GFN1-xTB (tight binding) gives orthorhombic Nb1 S4 Ti1 (No. 65) (remark: without LO-TO splitting) a highest-frequency Γ mode without LO–TO splitting of 359 cm^-1.